| compound | symmetry | system | functional | result |
|---|---|---|---|---|
| Pd4HgO8 | R-3m | - | DFT-PBEsol | cell volume per atom 14.5 Å³/atom |
| C2H6N4Se2 | P2_1/c | P = 1.5 GPa | BEEF-vdW | electron effective mass m* 3.21 m_e |
| Sc2Zr2Se3S3 | Pm | - | MACE-MPA-0 (machine-learned potential) | cell volume per atom 23.1 Å³/atom |
| Pd5AuCu8 | Amm2 | - | DFT-r2SCAN | lattice parameter a 4.038 Å; lattice parameter b 4.043 Å; mass per unit volume 11.14 g cm⁻³; mean distance to the closest neighbouring atom 2.515 Å; minimum first-shell coordination distance d_min of Cu 2.447 Å; maximum first-shell bond length around copper 2.857 Å |